DFT results

Within MS2, the Mg-Ti-Ga compound MgTiGa2 (P4/mmm, No. 123) (+0.8% [001] uniaxial strain) is found to have a V/N of 16.2 Å3/atom.
Within PBEsol, ordered PbGe0.5Si0.5O4 (C2/m, No. 12) is found to have a bulk modulus B0 of 176 GPa.